First-principles data

r2SCAN meta-GGA run on monoclinic Li5AuO4 in No. 12 finished: computed lowest direct energy gap with spin–orbit effects = 2.46 eV
r2SCAN meta-GGA run on orthorhombic Na2TlBO3 in No. 59 finished: computed lowest direct energy gap with spin–orbit effects = 2.83 eV